Simulation summary

| Compound | Case | Functional | Distance between the Cu-Zn neighbours that the load stretches most (at 0% strain) [Å] | Largest void radius at 0% strain (measured to the nearest nucleus) [Å] |
|---|---|---|---|---|
| Zn replacing Cu at the Σ5 [001](310) symmetrical tilt boundary of fcc Cu | uniaxial tensile strain along the GB normal at 0 K with fixed transverse dimensions, one zinc atom per 0.20 nm² of GB, bicrystal of 40 sites, 3.6 Å wide at its narrowest, 12 Å between GBs, strain measured from the undoped bicrystal's length | r2SCAN | 2.92 | 2.0 |